Simulation summary

LDA run on GaAl5P5As (space group Cm, No. 8), +2% biaxial strain in the (001) plane, other dimensions held finished: computed bandgap energy = 1.4 eV
r2SCAN+rVV10 run on AgNi2InSb (space group P3m1, No. 156), on the lattice of CoNi2InSb finished: density of states within about 0.2 eV of the Fermi energy = 0.311 states/eV per atom
r2SCAN+rVV10 run on NbCu5 (space group Cmmm, No. 65) finished: volume = 13 A^3/atom
HSE run on Cs2Rb2TlBr5 (space group C2, No. 5) finished: enthalpy of formation = -1.8 eV/atom
HSE run on Pb3Sc4O9 (space group R-3, No. 148) finished: enthalpy of formation = -2.6 eV/atom
GGA-PBEsol run on ordered K0.2Na0.8Cl (space group R-3m, No. 166) finished: enthalpy of formation = -1.9 eV/atom
PET-OMAD-S (machine-learned potential) run on SrRhSi3 (space group I4mm, No. 107) finished: bulk modulus = 97 GPa
HSE run on macedonite (PbTiO3), -2% uniaxial strain along [100] finished: computed lowest direct band-gap energy E_dir = 3.808 eV
LDA run on As3P (space group P-3m1, No. 164) (remark: doubtful: it relaxed to a cell whose proportions differ from the given one's by over 8%) finished: computed bandgap energy = 0.0 eV
PET-OMat-S (machine-learned potential) run on HfLiNi (space group I4mm, No. 107) finished: enthalpy of formation = -0.1 eV/atom
PET-OMat-S (machine-learned potential) run on HfAuCu4 (space group F-43m, No. 216) finished: lowest optical phonon frequency at Γ (imaginary shown as negative) = 98.22 cm⁻¹
GGA-PBEsol run on Co4Ti3Ni (space group Im-3m, No. 229) finished: density of states within about 0.2 eV of the Fermi energy = 0.970 states/eV per atom, spin polarization near the Fermi level = -22.86 %, polycrystalline shear modulus in the Voigt-Reuss-Hill approximation = 55.94 GPa, E_Hill = 153.9 GPa, elastic stiffness coefficient c11 = 233.8 GPa, elastic stiffness coefficient c12 = 193.8 GPa